ZrNi4As2 (P42/mnm)
functional: r2SCAN
remark: the magnetic order is undecided
largest atomic moment: 0.13 μB
magnetisation: 0.07 T
size of the spin polarisation at Fermi level: 9 %
lead of parallel spins over the best other order: 1 meV per magnetic atom

KO3 (No. 140)
functional: r2SCAN
largest atomic moment: 0.30 μB
magnetisation: 0.00 T
lead of parallel spins over the best other order: -2 meV per magnetic atom

Fe3Si (No. 223)
functional: r2SCAN
largest atomic moment: 2.64 μB
magnetisation: 1.91 T
size of the spin polarisation at Fermi level: 12 %
lead of parallel spins over the best other order: 175 meV per magnetic atom
lab value: Fe3Si (DO3, Fm-3m): ordered moment 2.23 μB (for Fe, D site, 8 nearest Fe neighbours, neutron diffraction); Fe3Si (Fm-3m): saturation magnetisation 1.24 T

Nb4Ni3 (No. 191)
functional: r2SCAN
remark: the magnetic order is undecided
largest atomic moment: 0.19 μB
magnetisation: 0.00 T
size of the spin polarisation at Fermi level: 0.00 %
lead of parallel spins over the best other order: -3 meV per magnetic atom

Fe7GaAl4 (Cm)
functional: r2SCAN
remark: the magnetic order is undecided
largest atomic moment: 2.80 μB
magnetisation: 0.00 T
size of the spin polarisation at Fermi level: 0.00 %
lead of parallel spins over the best other order: -2 meV per magnetic atom

HfMn3 (No. 156)
functional: r2SCAN
largest atomic moment: 3.97 μB
magnetisation: 0.00 T
size of the spin polarisation at Fermi level: 0.00 %
lead of parallel spins over the best other order: -219 meV per magnetic atom

CuAl2O4 (I41/amd)
functional: r2SCAN+U
largest atomic moment: 0.75 μB
magnetisation: 0.00 T
lead of parallel spins over the best other order: -4 meV per magnetic atom

CdMn7O12 (Im-3)
functional: r2SCAN
largest atomic moment: 3.36 μB
size of the spin polarisation at Fermi level: 100 %